Simulation summary

Q: What does PBE0-D3(BJ)//ωB97X-D3(BJ) give for the gas-phase dissociative ionization e⁻ + CF3SH → CF3 + SH⁺ + 2 e⁻ (parent molecule: trifluoromethanethiol) (remark: not checked against measurements)?
A: The 0 K thermochemical limit for the reaction is 13.52 eV.

Q: What does B2GP-PLYP-D3(BJ)//ωB97X-D3(BJ) give for the dissociative attachment process e + CH2BrI → H + CHBrI⁻ in the gas phase (remark: not checked against measurements)?
A: The 0 K thermochemical limit for the reaction is 2.30 eV.

Q: What does ωB97M-V//ωB97X-D3(BJ) give for the dissociative attachment process e + TeCl(NCO) → Cl + Te(NCO)⁻ in the gas phase (remark: not checked against measurements)?
A: The 0 K thermochemical limit for the reaction is 0.09 eV.

Q: What does B2GP-PLYP-D3(BJ)//ωB97X-D3(BJ) give for electron-impact dissociative attachment of PHCl gas forming PCl and H⁻ (remark: not checked against measurements)?
A: The 0 K thermochemical limit for the reaction is 2.45 eV.

Q: What does ωB97M-V//ωB97X-D3(BJ) give for the dissociative attachment process e + SiOF → F + SiO⁻ in the gas phase (remark: not checked against measurements)?
A: The 0 K thermochemical limit for the reaction is 3.48 eV.

Q: What does ωB97M-V//ωB97X-D3(BJ) give for the gas-phase dissociative ionization e⁻ + WOCl4(NHMe2) → WOCl3(NHMe2) + Cl⁺ + 2 e⁻ (remark: not checked against measurements)?
A: The 0 K thermochemical limit for the reaction is 15.17 eV.

Q: What does r2SCAN-D4//ωB97X-D3(BJ) give for the gas-phase ion-pair formation e⁻ + GeMe2F → GeMeF⁺ + CH3⁻ + e⁻ (remark: not checked against measurements)?
A: The 0 K thermochemical limit for the reaction is 10.65 eV.

Task: estimate the B2GP-PLYP-D3(BJ)//ωB97X-D3(BJ) result for the gas-phase dissociative electron attachment e⁻ + Li(dmae) → Li⁻ + dmae (dmae: 2-dimethylaminoethoxo) (remark: not checked against measurements).
Answer: 0 K thermochemical limit for the reaction 3.89 eV

Task: estimate the B2GP-PLYP-D3(BJ)//ωB97X-D3(BJ) result for the electron-impact fragmentation of MoSCl gas into the cation MoCl⁺ and the atomic anion S⁻ (remark: not checked against measurements).
Answer: 0 K thermochemical limit for the reaction 10.53 eV

Task: estimate the r2SCAN-D4//ωB97X-D3(BJ) result for the gas-phase ion-pair formation e⁻ + SiH3(CF3) → SiH3⁺ + CF3⁻ + e⁻ (remark: not checked against measurements).
Answer: 0 K thermochemical limit for the reaction 10.14 eV

Q: What does r2SCAN-D4//ωB97X-D3(BJ) give for electron-attachment-induced fragmentation of gaseous As(OH) into OH⁻ and a neutral arsenic atom (remark: not checked against measurements)?
A: The 0 K thermochemical limit for the reaction is 1.63 eV.

Q: What does CCSD(T)//ωB97X-D3(BJ) give for the electron-impact fragmentation of NH2OH gas into the cation HONH⁺ and the atomic anion H⁻ (parent molecule: hydroxylamine) (remark: not checked against measurements)?
A: The 0 K thermochemical limit for the reaction is 12.33 eV.